Simulation summary

According to DD-r2SCAN, a P substitutional on O (P_O) in sapphire (Al₂O₃) (in its lowest form at each charge) (remark: the supercell may bias an open shell's anisotropy; not checked against measurements) has a biaxial strain coefficient of the formation energy, (001) plane, tensile strain positive, charge state q = 0 of -472 meV/%, a minimum ∂E_form/∂ε over orientations, uniaxial tension along [100] with lateral relaxation, charge state 0 of -188 meV/% and a dE_f/dε for uniaxial stress ∥ [100] (ε > 0 in tension, q = 0, max. over orientations) of -156 meV/%.

At the DD-r2SCAN level, a Co substitutional on Ge (Co_Ge) in rutile GeO₂ (in its lowest form at each charge) (remark: the supercell may bias an open shell's anisotropy; not checked against measurements) shows a biaxial strain coefficient of the formation energy, (001) plane, tensile strain positive, charge state q = 0 of 58 meV/% and a strain derivative of the defect formation energy under uniaxial tension along [100], charge state 0 of 15 meV/%.

At the DD-r2SCAN level, a C–H defect pair (C_O–Hᵢ) in low quartz (SiO₂) (in its lowest form at each charge) (remark: the supercell may bias an open shell's anisotropy; not checked against measurements) shows a biaxial strain coefficient of the formation energy, (001) plane, tensile strain positive, charge state q = 0 of -47 meV/%, a minimum ∂E_form/∂ε over orientations, uniaxial tension along [100] with lateral relaxation, charge state 0 of -45 meV/% and a dE_f/dε for uniaxial stress ∥ [100] (ε > 0 in tension, q = 0, max. over orientations) of -4 meV/%.

At the DFT-HSE06 level, a Hg substitutional on Si (Hg_Si) in beta-Si₃N₄ (in its lowest form at each charge) (remark: the supercell may bias an open shell's anisotropy; not checked against measurements) shows a linear strain dependence of the formation energy under in-plane biaxial tension on (001), defect charge -1, Fermi level pinned at the valence band edge of -341 meV/%, a lowest slope of formation energy vs. tensile strain among defect orientations, uniaxial stress along [100], charge -1, Fermi level at the valence band maximum of -173 meV/% and a strain coefficient of the formation energy (tension positive) for uniaxial loading along [100] with free lateral relaxation, most positive over orientations, charge -1, Fermi level at E_V of -23 meV/%.